DFT results

PBEsol predicts that antipolar orthorhombic (Pbca) HfO2 doped with 3.12 cat.% Ca, charge-compensated by oxygen vacancies on 1.56% of the O sites (Hf31CaO63 SQS supercell, one configuration, matched to the polar phase's (111) plane at -2% biaxial strain, own lowest-energy orientation) (remark: not checked against measurements) has a relative energy with respect to the ferroelectric Pca2_1 film of -21.6 meV per formula unit.
r²SCAN gives Au hopping between interstitial positions in WSi2 (tungsten disilicide) [I4/mmm, #139] (remark: not checked against measurements; may not be converged with the cell's size) a formation energy of the highest transition state for Au migration, referenced to bulk Au of 8.12 eV.
r2SCAN-D4//ωB97X-D3(BJ) predicts that the gas-phase ion-pair formation e⁻ + SiHF2Cl → SiHF2⁺ + Cl⁻ + e⁻ (remark: not checked against measurements) has a thermodynamic threshold (T = 0 K) of 9.88 eV.
HSE06 on r2SCAN geometries predicts that an In atom (with a share of the trapped electrons; neighbours O at 2.17, 2.20, 2.25, 2.31 and 2.39 Å; nearest metal In at 3.14 Å; 1.89 Å from the defect) at an O vacancy (charge 0; the missing O was bonded to 2 In and 1 Zn; nearest metals In at 1.6 Å, In at 1.9 Å, Zn at 3.4 Å, Zn at 3.4 Å and Zn at 3.5 Å) in low-density amorphous InGaZnO4 (5.53 g/cm³) (remark: such values missed their lab check, which had only other elements; a learned potential made the glass) has an indium-115 quadrupolar coupling C_Q of -128 MHz and an asymmetry η_Q of the quadrupole coupling tensor of 0.69.
optB88-vdW//rev-vdW-DF2 predicts that CH3C(CH)N* dissociation to CH3C(C)N* + H* at the (321) surface of molybdenum (remark: not checked against measurements) has an energy of reaction with all species adsorbed separately of -0.19 eV.
HSE06 gives Cr on the In site in InAs (indium(III) arsenide) a d_NN(Cr–As) at q = +1 of 2.47 angstrom, an off-centre displacement of the Cr atom at charge +1 of 0.09 angstrom, a d_NN(Cr–As) at q = 0 of 2.49 angstrom and an off-centre displacement of the Cr atom at charge 0 of 0.03 angstrom.
LDA on r2SCAN+rVV10 geometries predicts that a shorted capacitor of wurtzite AlN (0001) between NiSi2(110) electrodes (8 cation planes thick, fluorite-type NiSi2 strained to fit the film, abrupt single-domain model) (remark: the same calculation in r2SCAN+rVV10 missed its lab check; an electrode reconstructed; includes any change in the interface's bonding) has a change in the interfacial barrier E_C − E_F on ferroelectric switching (P away from minus toward the electrode) of -0.57 eV.
rev-vdW-DF2 gives one bromine atom incorporated on the rhodium sublattice of RhAl at 4.3 Å below the Al/Rh-terminated (110) face (remark: this method missed its lab check on pure metals) a reaction energy for substituting Br for Rh, consuming HBr(g) and yielding ½ H2(g) and Rh(s) of 5.81 eV.